Calculated properties

When LaGa₂ (101̄2) deposited on SrIn₂P₂ (101̄0) is calculated with r²SCAN+rVV10 (remark: this method failed a lab check: work of separation), the work per unit area to separate the interface into two free surfaces is 1.96 J/m2.